DFT results

## amorphous SiO₂ with 4.1 OH/nm², reaction O-H* + HfCp2Me2 → O-Hf(C5H5)2Me* + CH4 (HfCp2Me2 = bis(cyclopentadienyl)dimethylhafnium) at a full inhibitor layer of butylphosphonic acid (bound by BuPO3H2 + OH* → PC4H10O3* + H2O; 3.4 per nm²), less one molecule per cell,, in-plane cell area 1.45 nm²
r²SCAN+rVV10 results
remark: not checked against measurements; a spectator ligand has slipped on or left its metal; one patch of a glass that a learned potential made; the slab has a lower form
reaction energy (from the separated reactants to the adsorbed products): -0.86 eV
reaction energy (from the separated reactants to the separated products): -1.14 eV

## CHC* → CH* + C* on N-precovered Ru(0001) (3.9 N/nm²), slab cell with a surface area of 1.02 nm²
r²SCAN+rVV10//rev-vdW-DF2 results
remark: not checked against measurements; the layer rearranges into a higher form than its reference, and a lower one may exist; the search may have missed a lower arrangement of the layer
reaction energy (each species adsorbed separately): 0.33 eV

## elementary step HCO* + * → CO* + H* on tetragonal WSi₂(112) with Si termination
optB88-vdW//rev-vdW-DF2 results
remark: not checked against measurements
reaction energy (each species adsorbed separately): 0.11 eV

## amorphous Al₂O₃ with 7.2 OH/nm², reaction O-H* + B2H6 → O-B2H5* + H2, in-plane cell area 1.11 nm²
ωB97M-V//r²SCAN+rVV10 results
remark: not checked against measurements; one patch of a glass that a learned potential made; other bonds change too; the slab has a lower form
reaction energy (from the separated reactants to the adsorbed products): -0.71 eV
reaction energy (from the separated reactants to the separated products): -0.58 eV
desorption energy of the gaseous product: 0.13 eV